First-principles data

According to HSE06-D3(BJ)//r2SCAN+rVV10, the reaction Ru(PhEt)(Et-chd) → Ru(PhEt)* + Et-chd (Ru(PhEt)(Et-chd) = (1-ethyl-1,4-cyclohexadiene)(ethylbenzene)ruthenium) on hydroxylated m-ZrO2(-111) surface (4.5 bridging OH/nm²) (lateral cell area: 1.33 nm²) (remark: not checked against measurements; a structure isn't fully relaxed) has a reaction energy before product desorption, relative to the separated reactants of -0.72 eV, a net reaction energy with reactants and products at infinite separation of -0.02 eV, a reaction energy from the separated reactants to the separated products, with the surface annealed of -0.21 eV and a reaction energy for desorption of the gaseous product of 0.70 eV. At the ωB97M-V//r2SCAN+rVV10 level, the reaction Ru(C6H6)(chd·H)* + H2 → RuH(C6H6)(chd·H)* + H* (with that H on an atom that held the fragment, and then RuC12H16 leaves to the gas) on amorphous SiO2 with 4.1 OH per nm², carrying the product of O-H* + Ru(C6H6)(chd) → O-Ru(C6H6)(chd·H)* (lateral cell area: 1.45 nm²) (remark: not checked against measurements; one patch of a glass that a learned potential made; the precursor's own reaction is doubtful; the reference surface relaxed to a lower form; the slab has a lower form) shows a reaction energy before product desorption, relative to the separated reactants of -0.09 eV, a net reaction energy with reactants and products at infinite separation of 1.22 eV and a reaction energy for desorption of the gaseous product of 1.32 eV. According to PBE0-D3(BJ) on r2SCAN+rVV10 geometries, the reaction Si-H + H2O → Si-OH + H2 of one molecule with one Si-H bond in SiN:H (Si-rich, amorphous, H content 13 at.%, model Si52N56H16) (attack at Si bearing 1 H and 3 N, leaving H attached to 1 Si, one 1.48 Å bond chosen as representative) (remark: the same calculation in r2SCAN+rVV10 missed its lab check on reaction energies; the glass is a bond-switching model) has a reaction energy E_rxn (w.r.t. the isolated molecule and bare glass, by-product outgassed, negative if downhill) of -1.11 eV. According to rev-vdW-DF2 on r2SCAN+rVV10 geometries, the reaction Si-H + H2 → Si-H + H2 of one molecule with one Si-H bond in a-SiN:H with 20 at.% H (Si44N62H26 model) (attack at Si bearing 1 H and 3 N, leaving H attached to 1 Si, one 1.47 Å bond chosen as representative) (remark: the same calculation in r2SCAN+rVV10 missed its lab check on reaction energies; the glass is a bond-switching model; an exchange, so it measures only a rearrangement of the glass) has a reaction energy E_rxn (w.r.t. the isolated molecule and bare glass, by-product outgassed, negative if downhill) of 0.00 eV. According to rev-vdW-DF2, the dissociation of adsorbed SiHF into adsorbed SiF and H on Ir(211) (remark: not checked against measurements) has a reaction energy with each species adsorbed separately of -1.62 eV. According to optB88-vdW//rev-vdW-DF2, the elementary step SiH3N(C(CH3)(NCH3))(CH3)* → SiH3* + Me-amd* on CoSi(100) with mixed Co/Si termination (Me-amd: N,N'-dimethylacetamidinate) (remark: not checked against measurements) has a reaction energy with each species adsorbed separately of -0.29 eV. According to HSE06-D3(BJ)//r2SCAN+rVV10, the reaction B2H6 → B2H5* + H* (opening one of the surface's Si-Si bonds) on Si(110), with one H on each top Si atom (1.25 nm² cell) (remark: not checked against measurements) has a reaction energy before product desorption, relative to the separated reactants of 0.55 eV. At the optB88-vdW//rev-vdW-DF2 level, the reaction CH3CH(CH3)OH* → CH3CH(CH3)O* + H* on Si-terminated C49-TiSi2(021) (axes a < c < b) (remark: not checked against measurements) shows a reaction energy with each species adsorbed separately of -1.49 eV. At the r2SCAN+rVV10 level, the reaction Ta(NMe2)5 → C10H29N5Ta* + H* (by C-H scission; Ta(NMe2)5 = pentakis(dimethylamido)tantalum) at a full inhibitor layer of bis(dimethylamino)dimethylsilane (bound by SiMe2(NMe2)2 → SiC6H17N2* + ½ H2; 1.9 per nm²) on clean (0001) surface of ruthenium (lateral cell area: 1.57 nm²) (remark: not checked against measurements; a product has no bond to the surface, and might desorb; the inhibitors move aside, over an unknown barrier) shows a reaction energy before product desorption, relative to the separated reactants of 0.33 eV. At the r2SCAN+rVV10 level, the reaction C4H10O3P* + H2 → BuPO3H2 + H* at a full inhibitor layer of butylphosphonic acid (bound by BuPO3H2 + OH* → PC4H10O3* + H2O; 3.4 per nm²) on amorphous TiO2 surface with an OH density of 4.1 nm⁻² (lateral cell area: 1.46 nm²) (remark: this method missed its lab check on layers' densities and losses; one patch of a glass that a learned potential made) shows a reaction energy before product desorption, relative to the separated reactants of 1.83 eV, a net reaction energy with reactants and products at infinite separation of 3.42 eV and a reaction energy for desorption of the gaseous product of 1.58 eV. According to PBE0-D3(BJ) on r2SCAN+rVV10 geometries, the reaction Si-CH3 + H2O → Si-OH + CH4 of one molecule with one Si-CH3 bond in porous organosilica glass (SiCOH) with Me/Si = 2/3 (simulation cell: Si27C18O45H54) (a single 1.84 Å bond, picked for its low product energy, between the attacked Si (bound to 3 O, 1 C) and the leaving C (bound to 3 H, 1 Si, angles to the bond 110°, 111°, 111°)) (remark: the same calculation in r2SCAN+rVV10 missed its lab check on reaction energies; the glass is a bond-switching model) has a reaction energy E_rxn (w.r.t. the isolated molecule and bare glass, by-product outgassed, negative if downhill) of -1.17 eV. According to r2SCAN+rVV10//rev-vdW-DF2, the surface reaction SiCl2CH3(a) → SiClCH3(a) + Cl(a) on the Si termination of hexagonal MoSi2(10-11) (remark: not checked against measurements) has a reaction energy with each species adsorbed separately of -0.78 eV. At the rev-vdW-DF2 level, the migration of one CH3CH(CH2)CH3 group from surface-bound Al(CH3CH(CH2)CH3)3Cl to surface-bound TiCl3 to produce Al(CH3CH(CH2)CH3)2Cl* and Ti(CH3CH(CH2)CH3)Cl3* on the Al-terminated Al3Ti(110) slab (remark: this method puts whole depositions too far uphill) shows a reaction energy with each species adsorbed separately of -0.66 eV. According to RPBE//rev-vdW-DF2, cleavage of CH2NH2* into CH2* and NH2* on IrSi(011) terminated by Si (axis convention b < a < c) (remark: not checked against measurements) has a reaction energy with each species adsorbed separately of -0.51 eV. At the rev-vdW-DF2 level, cyclo[CH(O)CH2CHCHCHCH](ads) + O(ads) → cyclo[CCH2CH(O)CHCHCH](ads) + OH(ads) on Mo(110) (remark: not checked against measurements) shows a reaction energy with each species adsorbed separately of 0.73 eV. According to r2SCAN+rVV10//rev-vdW-DF2, the reaction of adsorbed SiH4 with adsorbed Cl to form adsorbed SiH3 and HCl on the Si-terminated (210) surface of TiSi (lattice constants b < c < a) (remark: not checked against measurements) has a reaction energy with each species adsorbed separately of 1.17 eV. According to r2SCAN+rVV10, the etch step *NiF + *F → NiF2(g) (the Ni is an adatom, and takes F from the terrace) on NiAl(110) with 1.1 F per square nanometre adsorbed on its terrace (lateral cell area of 0.92 nm²) (remark: not checked against measurements; the open-shell product is less sure) has an overall reaction energy to the desorbed products of 3.31 eV, a desorption energy of the gaseous reaction product of 3.41 eV and a desorption energy of the gaseous product from its lowest adsorbed form found of 3.72 eV. At the optB88-vdW//rev-vdW-DF2 level, the formation of MoNF* and F* from MoNF2* on the Mo/N-terminated β-Mo2N(001) slab (remark: this method puts whole depositions too far uphill) shows a reaction energy with each species adsorbed separately of 0.02 eV. At the rev-vdW-DF2 level, cleavage of hydrogen from surface-bound Ru(C2H5)Cl(CO)3, with Ru(C2H4)Cl(CO)3 and H both staying adsorbed, on RuAl(100) terminated by aluminum (remark: this method puts whole depositions too far uphill) shows a reaction energy with each species adsorbed separately of 0.40 eV. According to r2SCAN+rVV10//rev-vdW-DF2, the Langmuir–Hinshelwood step Al(CH3CH(CH2)CH3)* + H* → Al* + CH3CH(CH3)CH3* on RhAl(110) (Al/Rh termination) (remark: this method puts whole depositions too far uphill) has a reaction energy with each species adsorbed separately of 0.57 eV. According to optB88-vdW//rev-vdW-DF2, the dissociation of adsorbed CHOH into adsorbed HCO and H on the Al/Co-terminated CoAl(110) surface (remark: not checked against measurements) has a reaction energy with each species adsorbed separately of -1.10 eV. At the rev-vdW-DF2 level, the surface reaction CH2C_ads → CH2_ads + C_ads at the Al/Ir-terminated (110) surface of IrAl (remark: not checked against measurements) shows a reaction energy with each species adsorbed separately of 1.11 eV. At the r2SCAN+rVV10 level, the reaction O-H* + O-Hf(NEtMe)3* → (O)2Hf(NEtMe)2* + HNEtMe (later ligand exchange; following O-H* + Hf(NEtMe)4 → O-Hf(NEtMe)3* + HNEtMe; the grafted Hf is bonded to one O and one OH of the surface) on hydroxylated hexagonal La2O3(0001), with 10.0 OH per nm² (1.20 nm² cell) (remark: not checked against measurements) shows a reaction energy ΔEr to the isolated products of 0.33 eV, an E_rxn to the isolated products, best site sampled of 0.26 eV, a ΔE_rxn (adsorbed products, before desorption) of -0.53 eV and an energy cost of desorbing the gaseous product from the surface of 0.86 eV. At the rev-vdW-DF2//r2SCAN+rVV10 level, the reaction N (adatom) + Si (top layer) → N (top layer) + Si (adatom) (an adatom's exchange into the top layer) on biaxially strained (−3.0%) clean Si(001)-(2×1) (2.22 nm² slab cell) (remark: not checked against measurements) shows a reaction energy ΔE of -0.08 eV. According to rev-vdW-DF2, the reaction Rh(CH2CHCH2)3* + O* → Rh(CH2CHCH2)2(CH2CHCH)* + OH* on Rh(211) (remark: this method puts whole depositions too far uphill) has a reaction energy with each species adsorbed separately of -0.68 eV. At the rev-vdW-DF2//r2SCAN+rVV10 level, the reaction OH* + EtSH → SEt* + H2O (surface group's replacement) on hydroxylated bixbyite Y2O3(111) with 3.1 bridging OH/nm² (1.94 nm² slab cell) (remark: not checked against measurements; the product isn't quite the equation's) shows a net reaction energy including product desorption, from separated reactants to separated products of -0.18 eV, a reaction energy from separated reactants to adsorbed products, before desorption of -0.71 eV and an energy cost of desorbing the gaseous product from the surface of 0.53 eV. At the RPBE//r2SCAN+rVV10 level, the reaction H* + H* → H2(g) (recombinative desorption) at neighbouring atoms of two dimers in one row (Ge-H and Ge-H) on H-passivated Ge(001) (2×1) in which the first atom's dimer partner is one Ga atom (Ga without H, 2.56 nm² supercell) (remark: not checked against measurements) shows a reaction energy ΔEr to the isolated products of 0.92 eV, a ΔE_rxn (adsorbed products, before desorption) of 0.94 eV and an energy cost of desorbing the gaseous product from the surface of -0.02 eV. At the r2SCAN+rVV10 level, the reaction Si-Si + HF → Si-F + H-Si of one molecule with one Si-Si bond in hydrogenated amorphous silicon carbide (SiC:H) with 42% H (modelled as Si40C44H60) (mean over 3 typical bonds) (remark: this method missed its lab check on reaction energies; the glass is a bond-switching model; many such bonds gave no path; at some sites the attacked bond doesn't fully break) shows a net reaction energy E_rxn (reference: molecule in vacuum and empty glass matrix, negative values favorable) of -0.15 eV. According to optB88-vdW//rev-vdW-DF2, the reaction AlH(dmap)* → Al(dmap)* + H* on Al-terminated θ-CuAl2(001) (dmap: 1-dimethylamino-2-propoxide) (remark: this method puts whole depositions too far uphill) has a reaction energy with each species adsorbed separately of 0.36 eV. At the rev-vdW-DF2 level, the dissociation of adsorbed CCO into adsorbed C2 and O on Co(0001) (remark: not checked against measurements) shows a reaction energy with each species adsorbed separately of 0.07 eV. According to rev-vdW-DF2//r2SCAN+rVV10, the reaction O-[C5H13O2Si]* + MoO2Cl2 → O-MoO2Cl* + [C5H13O2Si]Cl at a full inhibitor layer of trimethoxy(propyl)silane (bound by Si(nPr)(OMe)3 + H* → SiC5H13O2* + CH4O; 1.6 per nm²), less one molecule per cell, on amorphous Ta2O5 surface with an OH density of 4.7 nm⁻² (lateral cell area: 1.27 nm²) (remark: not checked against measurements; one patch of a glass that a learned potential made; the separated products may be too high; the slab has a lower form) has a net reaction energy with reactants and products at infinite separation of 0.59 eV. According to RPBE//rev-vdW-DF2, H transfer from adsorbed acac to the Ni(111) surface to form adsorbed CH3C(O)CHC(CH2)O (acac: acetylacetonate) (remark: not checked against measurements) has a reaction energy with each species adsorbed separately of 0.05 eV.